HSE06 + SOC predicts that antiperovskite Sr3SbN has a 600 K thermoelectric power (TEP) without doping of -84 μV K⁻¹ and a 900 K thermoelectric power (TEP) without doping of -85 μV K⁻¹.
r2SCAN + SOC gives CrB-type strontium monosilicide (remark: The undoped crystal's own electrons and holes change the coefficient by 10 μV/K or more up to 10²¹ per cm³ at 300 K, up to 10²¹ at 600 K and up to 10²¹ at 900 K, and the second set's often at heavier doping and lower temperature too. Those values, of which some even have their sign reversed, hang on the overlap, and on giving electrons and holes the same relaxation time. r2SCAN can close a real gap) a 300 K thermoelectric power (TEP) without doping of 1 μV K⁻¹, a 600 K thermoelectric power (TEP) without doping of -2 μV K⁻¹ and a 900 K thermoelectric power (TEP) without doping of -9 μV K⁻¹.
r2SCAN + SOC predicts that Ca3TeS2 in P-3m1, trigonal has a 900 K thermoelectric power (TEP) without doping of -295 μV K⁻¹.
r2SCAN + SOC predicts that InTeBr in P21/c has a Seebeck coefficient S of the undoped material in its most conductive direction at 900 K of -485 μV K⁻¹, a thermopower S at 900 K (undoped, direction of second-highest electrical conductivity) of -545 μV K⁻¹ and an intrinsic Seebeck coefficient along the least conductive principal axis at 900 K of 584 μV K⁻¹.
r2SCAN + SOC predicts that Pt2CuIn in P4/mmm (remark: The undoped crystal's own electrons and holes change the coefficient by 10 μV/K or more up to 10²¹ per cm³ at 300 K, up to 10²¹ at 600 K and up to 10²¹ at 900 K, and the second set's often at heavier doping and lower temperature too. Those values hang on the overlap, and on giving electrons and holes the same relaxation time) has a 300 K thermoelectric power (TEP) without doping of 1 μV K⁻¹, a 600 K thermoelectric power (TEP) without doping of 1 μV K⁻¹ and a 900 K thermoelectric power (TEP) without doping of 1 μV K⁻¹.
HSE06 + SOC predicts that SnAu4P10 in R3m, rhombohedral has an intrinsic Seebeck coefficient along the a axis at 300 K of 13 μV K⁻¹, an intrinsic Seebeck coefficient along the a axis at 600 K of 17 μV K⁻¹, an intrinsic Seebeck coefficient along the a axis at 900 K of 12 μV K⁻¹, a Seebeck coefficient along c at zero doping and T = 300 K of -28 μV K⁻¹, a Seebeck coefficient along c at zero doping and T = 600 K of -51 μV K⁻¹ and a Seebeck coefficient along c at zero doping and T = 900 K of -69 μV K⁻¹.
r2SCAN + SOC gives Cu2SiSe3 in Cc, monoclinic (remark: The undoped crystal's own electrons and holes change the coefficient by 10 μV/K or more up to 10¹⁸ per cm³ at 600 K and up to 10¹⁹ at 900 K, and the second set's often at heavier doping and lower temperature too. Those values, of which some even have their sign reversed, hang on the gap, and on giving electrons and holes the same relaxation time. r2SCAN usually makes a gap too narrow. HSE06 gives these bands a gap of 1.37 eV) a Seebeck coefficient S of the undoped material in its most conductive direction at 600 K of -254 μV K⁻¹, a Seebeck coefficient S of the undoped material in its most conductive direction at 900 K of -180 μV K⁻¹, a thermopower S at 600 K (undoped, direction of second-highest electrical conductivity) of -425 μV K⁻¹, a thermopower S at 900 K (undoped, direction of second-highest electrical conductivity) of -285 μV K⁻¹, an intrinsic Seebeck coefficient along the least conductive principal axis at 600 K of -458 μV K⁻¹ and an intrinsic Seebeck coefficient along the least conductive principal axis at 900 K of -262 μV K⁻¹.
r2SCAN + SOC gives Si7C in P-43m, cubic (remark: The undoped crystal's own electrons and holes change the coefficient by 10 μV/K or more up to 10²⁰ per cm³ at 300 K, up to 10²⁰ at 600 K and up to 10²⁰ at 900 K, and the second set's often at heavier doping and lower temperature too. Those values hang on the overlap, and on giving electrons and holes the same relaxation time. r2SCAN can close a real gap. HSE06 gives these bands a gap of 0.20 eV) a 300 K thermoelectric power (TEP) without doping of 39 μV K⁻¹, a 600 K thermoelectric power (TEP) without doping of 50 μV K⁻¹ and a 900 K thermoelectric power (TEP) without doping of 53 μV K⁻¹.
r2SCAN + SOC gives Zn2TeS in Cm, monoclinic a Seebeck coefficient S of the undoped material in its most conductive direction at 900 K of 56 μV K⁻¹, a thermopower S at 900 K (undoped, direction of second-highest electrical conductivity) of -748 μV K⁻¹ and an intrinsic Seebeck coefficient along the least conductive principal axis at 900 K of -890 μV K⁻¹.
HSE06 + SOC predicts that Au2TeS in Cm has an intrinsic Seebeck coefficient along the least conductive principal axis at 300 K of 103 μV K⁻¹, an intrinsic Seebeck coefficient along the least conductive principal axis at 600 K of 97 μV K⁻¹ and an intrinsic Seebeck coefficient along the least conductive principal axis at 900 K of 67 μV K⁻¹.
HSE06 + SOC predicts that pyrite-type nickel diarsenide has a 300 K thermoelectric power (TEP) without doping of 32 μV K⁻¹, a 600 K thermoelectric power (TEP) without doping of 49 μV K⁻¹ and a 900 K thermoelectric power (TEP) without doping of 53 μV K⁻¹.
HSE06 + SOC gives SnMgBaSb2 in Cmc2_1, orthorhombic a Seebeck coefficient along c at zero doping and T = 300 K of 7 μV K⁻¹, a Seebeck coefficient along c at zero doping and T = 600 K of 11 μV K⁻¹ and a Seebeck coefficient along c at zero doping and T = 900 K of 13 μV K⁻¹.
r2SCAN + SOC gives BiLu3O3 in C2/m, monoclinic (remark: The undoped crystal's own electrons and holes change the coefficient by 10 μV/K or more up to 10¹⁸ per cm³ at 300 K, up to 10¹⁹ at 600 K and up to 10²⁰ at 900 K, and the second set's often at heavier doping and lower temperature too. Those values hang on the gap, and on giving electrons and holes the same relaxation time. r2SCAN usually makes a gap too narrow. HSE06 gives these bands a gap of 0.48 eV) a Seebeck coefficient S of the undoped material in its most conductive direction at 300 K of 505 μV K⁻¹, a Seebeck coefficient S of the undoped material in its most conductive direction at 600 K of 298 μV K⁻¹, a Seebeck coefficient S of the undoped material in its most conductive direction at 900 K of 235 μV K⁻¹, a thermopower S at 300 K (undoped, direction of second-highest electrical conductivity) of -178 μV K⁻¹, a thermopower S at 600 K (undoped, direction of second-highest electrical conductivity) of -123 μV K⁻¹ and a thermopower S at 900 K (undoped, direction of second-highest electrical conductivity) of -102 μV K⁻¹.
HSE06 + SOC predicts that γ-indium(II) selenide in R3m, rhombohedral has a 600 K thermoelectric power (TEP) without doping of -416 μV K⁻¹ and a 900 K thermoelectric power (TEP) without doping of -289 μV K⁻¹.
HSE06 + SOC gives CrBa3O6 in Cmc2_1, orthorhombic (remark: The electrons are so heavy that they may hop rather than move in bands, which the calculation assumes) an intrinsic Seebeck coefficient along the a axis at 900 K of -1036 μV K⁻¹, a Seebeck coefficient Sb of the undoped material at 900 K of -1089 μV K⁻¹ and a Seebeck coefficient along c at zero doping and T = 900 K of 1054 μV K⁻¹.
HSE06 + SOC gives Bi2Sr2O2S3 in C2/m, monoclinic a Seebeck coefficient S of the undoped material in its most conductive direction at 900 K of -414 μV K⁻¹, a thermopower S at 900 K (undoped, direction of second-highest electrical conductivity) of 888 μV K⁻¹ and an intrinsic Seebeck coefficient along the least conductive principal axis at 900 K of 936 μV K⁻¹.